{"compound": "dihafnium sulfide", "space_group": "P6_3/mmc", "system": "Y atom occupying a Hf lattice site, substitution level 1/16", "method": "HISS", "D(E) averaged from about 0.4 eV below to about 0.4 eV above E_F [states/eV per atom]": 0.244}
{"compound": "La8Ge5Sn", "space_group": "I-4", "system": "As substituting for Ge (site 1 of 2), 1 in 10", "method": "SOGGA", "D(E) averaged from about 0.4 eV below to about 0.4 eV above E_F [states/eV per atom]": 0.656}
{"compound": "Rh4Cu5", "space_group": "I4/mmm", "method": "N12", "D(E) averaged from about 0.4 eV below to about 0.4 eV above E_F [states/eV per atom]": 1.096}
{"compound": "FeNb2S6", "system": "neutral S vacancy (site 1 of 3) in a sheet, 27-atom cell", "method": "HSE06", "D(E) averaged from about 0.4 eV below to about 0.4 eV above E_F [states/eV per atom]": 0.112, "spin polarization around the Fermi energy [%]": 20.66, "total spin moment per cell [μB]": 8, "highest spin moment of any atom [μB]": 3.268}